Simulation summary

[harmonic transition-state theory on r²SCAN+rVV10//rev-vdW-DF2] splitting of chemisorbed CH3N into adsorbed CH2N and a hydrogen adatom on Si-terminated WSi2(112) with the tetragonal structure (remark: the same calculation in rev-vdW-DF2 missed its lab check on barriers; the surface itself rearranges): log10 of the forward rate constant in s⁻¹ (200 °C) = -0.4, log10 of the forward rate constant in s⁻¹ (300 °C) = 2.0, log10 of the forward rate constant in s⁻¹ (400 °C) = 3.7, log10 of the backward rate constant in s⁻¹ (300 °C, per site at unit coverages) = 0.8
[harmonic transition-state theory on r²SCAN+rVV10//rev-vdW-DF2] CH2* → CH* + H* step on the Si-terminated IrSi(011) slab (axes b < a < c) (remark: the same calculation in rev-vdW-DF2 missed its lab check on barriers): log10 of the forward rate constant in s⁻¹ (200 °C) = 0.8, log10 of the forward rate constant in s⁻¹ (300 °C) = 3.0, log10 of the forward rate constant in s⁻¹ (400 °C) = 4.5, log10 of the backward rate constant in s⁻¹ (300 °C, per site at unit coverages) = 8.8
[harmonic transition-state theory on r²SCAN+rVV10//rev-vdW-DF2] CHCCHCO* → CCCHCO* + H* on Ru(10-11) (remark: the same calculation in rev-vdW-DF2 missed its lab check on barriers): log10 of the forward rate constant in s⁻¹ (200 °C) = 3.8, log10 of the forward rate constant in s⁻¹ (300 °C) = 5.5, log10 of the forward rate constant in s⁻¹ (400 °C) = 6.7, log10 of the backward rate constant in s⁻¹ (300 °C, per site at unit coverages) = 5.3, log10 of the reaction probability per collision from the gas (300 °C) = 0.0
[harmonic transition-state theory on r²SCAN+rVV10//rev-vdW-DF2] AlH(CH3)2Br_ad → Al(CH3)2Br_ad + H_ad on Al-terminated γ-TiAl (110) (remark: the same calculation in rev-vdW-DF2 missed its lab check on barriers; a bond is so stretched that an adsorbate may be little more than its pieces; the saddle has no imaginary mode on a rigid slab; the slab's lower magnetic state isn't used): log10 of the forward rate constant in s⁻¹ (200 °C) = 12.1, log10 of the forward rate constant in s⁻¹ (300 °C) = 12.1, log10 of the forward rate constant in s⁻¹ (400 °C) = 12.1
[harmonic transition-state theory on RPBE//rev-vdW-DF2] reaction IrCp(CO)* → Ir(CO)* + (Cp)* on Ir(111): log10 of the forward rate constant in s⁻¹ (200 °C) = 1.5, log10 of the forward rate constant in s⁻¹ (300 °C) = 3.2, log10 of the forward rate constant in s⁻¹ (400 °C) = 4.5, log10 of the backward rate constant in s⁻¹ (300 °C, per site at unit coverages) = 7.7
[harmonic transition-state theory on optB88-vdW//rev-vdW-DF2] the reaction SiHF2* → SiF2* + H* on Mo(110) (remark: the same calculation in rev-vdW-DF2 missed its lab check on barriers): log10 of the forward rate constant in s⁻¹ (200 °C) = 12.7, log10 of the forward rate constant in s⁻¹ (300 °C) = 12.8, log10 of the forward rate constant in s⁻¹ (400 °C) = 12.9, log10 of the backward rate constant in s⁻¹ (300 °C, per site at unit coverages) = 11.5
[harmonic transition-state theory on r²SCAN+rVV10//rev-vdW-DF2] Al(C2H5)3* → Al(C2H5)2* + C2H5* on I-precovered, Al-terminated Al3Ti(110) (6.4 I/nm²), 1.4 nm² surface supercell (remark: the same calculation in rev-vdW-DF2 missed its lab check on clean surfaces' barriers; the barrier may be too high, as the path starts above the reactants' lowest state; may be too fast, as any rise to the separated fragments isn't counted): log10 of the forward rate constant in s⁻¹ (200 °C) = -11.0, log10 of the forward rate constant in s⁻¹ (300 °C) = -7.2, log10 of the forward rate constant in s⁻¹ (400 °C) = -4.6, log10 of the reaction probability per collision from the gas (300 °C, if the layer doesn't block it) = -18.6
[harmonic transition-state theory on rev-vdW-DF2] reaction SiH2CH2CHCH2* → CH2CHCH2* + SiH2* on Ni-terminated δ-Ni2Si(100) (axes b < a < c) (remark: this method missed its lab check on barriers): log10 of the forward rate constant in s⁻¹ (200 °C) = 1.8, log10 of the forward rate constant in s⁻¹ (300 °C) = 3.8, log10 of the forward rate constant in s⁻¹ (400 °C) = 5.3, log10 of the backward rate constant in s⁻¹ (300 °C, per site at unit coverages) = 6.4
[harmonic transition-state theory on rev-vdW-DF2] ring cleavage of cyclo[BBB]* to give BBB* on the (211) facet of Rh (remark: this method missed its lab check on barriers; the saddle has no imaginary mode on a rigid slab; the barrier may be too low, as DFT didn't follow the whole path): log10 of the forward rate constant in s⁻¹ (200 °C) = 12.5, log10 of the forward rate constant in s⁻¹ (300 °C) = 12.6, log10 of the forward rate constant in s⁻¹ (400 °C) = 12.7
[harmonic transition-state theory on optB88-vdW//rev-vdW-DF2] surface reaction Mo(HCl)(NH)Cl2(ads) → Mo(NH)Cl2(ads) + HCl(ads) on Mo/N-terminated β-Mo2N(001) (remark: the same calculation in rev-vdW-DF2 missed its lab check on barriers): log10 of the forward rate constant in s⁻¹ (200 °C) = 11.6, log10 of the forward rate constant in s⁻¹ (300 °C) = 12.0, log10 of the forward rate constant in s⁻¹ (400 °C) = 12.3, log10 of the backward rate constant in s⁻¹ (300 °C, per site at unit coverages) = 9.7
[harmonic transition-state theory on r²SCAN+rVV10//rev-vdW-DF2] surface reaction MoF* + H* → Mo* + HF* on the Si-terminated Mo3Si(110) surface (remark: the same calculation in rev-vdW-DF2 missed its lab check on barriers; the saddle is only one stage's, and another may be higher; DFT didn't follow the whole path): log10 of the forward rate constant in s⁻¹ (200 °C, per site at unit coverages) = -3.3, log10 of the forward rate constant in s⁻¹ (300 °C, per site at unit coverages) = -0.2, log10 of the forward rate constant in s⁻¹ (400 °C, per site at unit coverages) = 1.8, log10 of the backward rate constant in s⁻¹ (300 °C, per site at unit coverages) = 13.1
[harmonic transition-state theory on RPBE//rev-vdW-DF2] CH2CHCCH* → CHCHCCH* + H* on Cu(111): log10 of the forward rate constant in s⁻¹ (200 °C) = -2.5, log10 of the forward rate constant in s⁻¹ (300 °C) = 0.1, log10 of the forward rate constant in s⁻¹ (400 °C) = 2.0, log10 of the backward rate constant in s⁻¹ (300 °C, per site at unit coverages) = 7.3, log10 of the reaction probability per collision from the gas (300 °C) = -14.2
[harmonic transition-state theory on RPBE//rev-vdW-DF2] scission of surface-bound PtCl into adsorbed Pt and Cl on the Si-terminated (011) plane of PtSi (Miller indices referred to axes with b < a < c) (remark: an earlier saddle may be higher): log10 of the forward rate constant in s⁻¹ (200 °C) = 6.6, log10 of the forward rate constant in s⁻¹ (300 °C) = 7.5, log10 of the forward rate constant in s⁻¹ (400 °C) = 8.2, log10 of the backward rate constant in s⁻¹ (300 °C, per site at unit coverages) = 7.8
[harmonic transition-state theory on rev-vdW-DF2] TiF3* → TiF2* + F* on the Si-terminated C54-TiSi2(111) surface (remark: this method missed its lab check on barriers; the saddle has no imaginary mode on a rigid slab): log10 of the forward rate constant in s⁻¹ (200 °C) = 6.1, log10 of the forward rate constant in s⁻¹ (300 °C) = 7.2, log10 of the forward rate constant in s⁻¹ (400 °C) = 8.0, log10 of the backward rate constant in s⁻¹ (300 °C, per site at unit coverages) = 10.0
[harmonic transition-state theory on r²SCAN+rVV10//rev-vdW-DF2] SiH2F* → SiHF* + H* on Ni/Si-terminated NiSi(111) (remark: the same calculation in rev-vdW-DF2 missed its lab check on barriers): log10 of the forward rate constant in s⁻¹ (200 °C) = 9.8, log10 of the forward rate constant in s⁻¹ (300 °C) = 10.3, log10 of the forward rate constant in s⁻¹ (400 °C) = 10.6, log10 of the backward rate constant in s⁻¹ (300 °C, per site at unit coverages) = 4.9
[harmonic transition-state theory on RPBE//rev-vdW-DF2] C2H2* → CHC* + H* on N/Ti-terminated TiN(100): log10 of the forward rate constant in s⁻¹ (200 °C) = 7.2, log10 of the forward rate constant in s⁻¹ (300 °C) = 8.5, log10 of the forward rate constant in s⁻¹ (400 °C) = 9.5, log10 of the backward rate constant in s⁻¹ (300 °C, per site at unit coverages) = 6.4, log10 of the reaction probability per collision from the gas (300 °C) = -8.8
[harmonic transition-state theory on RPBE//rev-vdW-DF2] ligand dissociation over Al-terminated RuAl(100) (*Ru(CH2C(CH)CH2) → *Ru + *CH2C(CH)CH2): log10 of the forward rate constant in s⁻¹ (200 °C) = 4.9, log10 of the forward rate constant in s⁻¹ (300 °C) = 6.2, log10 of the forward rate constant in s⁻¹ (400 °C) = 7.2, log10 of the backward rate constant in s⁻¹ (300 °C, per site at unit coverages) = 5.9
[harmonic transition-state theory on rev-vdW-DF2] elementary step Al(C2H5)3I* + * → Al(C2H5)3* + I* on Al3Ta(110) with Al termination (remark: this method missed its lab check on barriers; only an estimate, as no saddle converged): log10 of the forward rate constant in s⁻¹ (200 °C) = 9.5, log10 of the forward rate constant in s⁻¹ (300 °C) = 10.1, log10 of the forward rate constant in s⁻¹ (400 °C) = 10.5, log10 of the backward rate constant in s⁻¹ (300 °C, per site at unit coverages) = 7.3
[harmonic transition-state theory on RPBE//rev-vdW-DF2] SiF2N(CH3)2* → SiFN(CH3)2* + F* on the Si-terminated (10-11) surface of hexagonal MoSi2 (remark: the surface itself rearranges; the barrier may be too low, as DFT didn't follow the whole path): log10 of the forward rate constant in s⁻¹ (200 °C) = 3.8, log10 of the forward rate constant in s⁻¹ (300 °C) = 5.4, log10 of the forward rate constant in s⁻¹ (400 °C) = 6.5, log10 of the backward rate constant in s⁻¹ (300 °C, per site at unit coverages) = 6.0
[harmonic transition-state theory on rev-vdW-DF2] reaction Al(EtCp)(CH3)2* → Al(CH3)2* + (EtCp)* on Al/Co-terminated CoAl(110) (remark: this method missed its lab check on barriers; only an estimate, as no saddle converged): log10 of the forward rate constant in s⁻¹ (200 °C) = 11.2, log10 of the forward rate constant in s⁻¹ (300 °C) = 11.7, log10 of the forward rate constant in s⁻¹ (400 °C) = 12.1, log10 of the backward rate constant in s⁻¹ (300 °C, per site at unit coverages) = 8.6, log10 of the reaction probability per collision from the gas (300 °C) = 0.0
[harmonic transition-state theory on rev-vdW-DF2] the reaction CH2CH* → C2H2* + H* on N-terminated ε-TaN(10-11) (remark: this method missed its lab check on barriers; the barrier may be too low, as DFT didn't follow the whole path): log10 of the forward rate constant in s⁻¹ (200 °C) = 9.9, log10 of the forward rate constant in s⁻¹ (300 °C) = 10.6, log10 of the forward rate constant in s⁻¹ (400 °C) = 11.0, log10 of the backward rate constant in s⁻¹ (300 °C, per site at unit coverages) = 2.1
[harmonic transition-state theory on RPBE//rev-vdW-DF2] dissociation of adsorbed Ta(CH3)Cl into adsorbed TaCl and CH3 on the Si-terminated TaSi2(10-12) surface: log10 of the forward rate constant in s⁻¹ (200 °C) = 8.6, log10 of the forward rate constant in s⁻¹ (300 °C) = 9.4, log10 of the forward rate constant in s⁻¹ (400 °C) = 10.0, log10 of the backward rate constant in s⁻¹ (300 °C, per site at unit coverages) = 4.9
[harmonic transition-state theory on r²SCAN+rVV10//rev-vdW-DF2] AlH(CH3)* dissociation into AlH* and CH3* on the Al/Rh-terminated RhAl(110) surface (remark: the same calculation in rev-vdW-DF2 missed its lab check on barriers; a bond is so stretched that an adsorbate may be little more than its pieces; the barrier may be far too high, as the path may not begin at the reactant's lowest pose): log10 of the forward rate constant in s⁻¹ (200 °C) = -3.3, log10 of the forward rate constant in s⁻¹ (300 °C) = -0.6, log10 of the forward rate constant in s⁻¹ (400 °C) = 1.3
[harmonic transition-state theory on optB88-vdW//rev-vdW-DF2] reaction Cu(acac)2* → Cu(CH3C(O)CHC(CH2)O)(acac)* + H* on Al-terminated θ-CuAl2(001) precovered with 5.5 CH3 per nm², 1.83 nm² cell, acac: acetylacetonate (remark: the same calculation in rev-vdW-DF2 missed its lab check on clean surfaces' barriers; a bond is so stretched that an adsorbate may be little more than its pieces; the layer rearranges into a higher form than its reference, and a lower one may exist; the surface itself rearranges; may be too fast, as any rise to the separated fragments isn't counted): log10 of the forward rate constant in s⁻¹ (200 °C) = 3.5, log10 of the forward rate constant in s⁻¹ (300 °C) = 5.2, log10 of the forward rate constant in s⁻¹ (400 °C) = 6.3
[harmonic transition-state theory on r²SCAN+rVV10//rev-vdW-DF2] CH3CH(CH3)N* → CH3C(CH3)N* + H* on Al/Ni-terminated NiAl(110) (remark: the same calculation in rev-vdW-DF2 missed its lab check on barriers): log10 of the forward rate constant in s⁻¹ (200 °C) = 5.9, log10 of the forward rate constant in s⁻¹ (300 °C) = 7.1, log10 of the forward rate constant in s⁻¹ (400 °C) = 8.0, log10 of the backward rate constant in s⁻¹ (300 °C, per site at unit coverages) = 7.0
[harmonic transition-state theory on rev-vdW-DF2] splitting of W(CO)4* into co-products W(CO)3* and CO* on the (110) face of tungsten (remark: this method missed its lab check on barriers; the barrier may be far too high, as the path may not begin at the reactant's lowest pose): log10 of the forward rate constant in s⁻¹ (200 °C) = 6.0, log10 of the forward rate constant in s⁻¹ (300 °C) = 7.2, log10 of the forward rate constant in s⁻¹ (400 °C) = 8.0, log10 of the backward rate constant in s⁻¹ (300 °C, per site at unit coverages) = 7.8
[harmonic transition-state theory on r²SCAN+rVV10//rev-vdW-DF2] elementary step CH3OH* + * → CH3O* + H* on Mo5Si3(110) with Si termination (remark: the same calculation in rev-vdW-DF2 missed its lab check on barriers): log10 of the forward rate constant in s⁻¹ (200 °C) = 9.1, log10 of the forward rate constant in s⁻¹ (300 °C) = 9.7, log10 of the forward rate constant in s⁻¹ (400 °C) = 10.2, log10 of the backward rate constant in s⁻¹ (300 °C, per site at unit coverages) = -1.1, log10 of the reaction probability per collision from the gas (300 °C) = -0.8
[harmonic transition-state theory on RPBE//rev-vdW-DF2] CHCHCO* → CCHCO* + H* on Co(0001): log10 of the forward rate constant in s⁻¹ (200 °C) = 7.5, log10 of the forward rate constant in s⁻¹ (300 °C) = 8.5, log10 of the forward rate constant in s⁻¹ (400 °C) = 9.2, log10 of the backward rate constant in s⁻¹ (300 °C, per site at unit coverages) = 8.8